First-principles data

r2SCAN run on GaAs:Be (F-43m, N_Be = 6.9×10²⁰ cm⁻³, 3.12% of Ga sites), neutral dopants arranged periodically, fixed undoped r2SCAN cell, without spin-orbit interaction (remark: the same calculation in HSE06 missed its lab check) finished: upward shift of the absorption onset energy = 0.444 eV, hole Drude effective mass = 0.415 m_e, unscreened Drude plasma energy = 1.51 eV
TASK on r2SCAN geometries run on R3m-phase InGaZnO4 doped on the Zn site at Zr/(Zr + Zn) = 11.1 at.% (1.4×10²¹ Zr atoms/cm³), host crystal with unmixed Ga and Zn layers at its undoped r2SCAN lattice constants, regularly spaced neutral dopants, without spin-orbit effects (remark: the same calculation in HSE06 missed its lab check) finished: Burstein–Moss shift ΔEBM (undoped host, rigid bands, same electron concentration) = 1.798 eV, m*_opt (undoped host, rigid bands, same electron concentration) = 0.639 m_e, bare plasma frequency ωp of the pristine host under rigid-band n-type doping to the same carrier density = 2.43 eV